First-principles data

When Sr2NbO4 [I4/mmm] is calculated with r2SCAN, the bulk modulus is 141 GPa.
We ran r²SCAN+U on AgCuCr2O4 [P-6m2] and found that its bulk modulus is 166 GPa.
When AlLa3MnSe7 [No. 173] is calculated with r²SCAN+rVV10, the bulk modulus is 54 GPa.
We ran r2SCAN on MnRu2V [No. 123] and found that its bulk modulus is 240 GPa.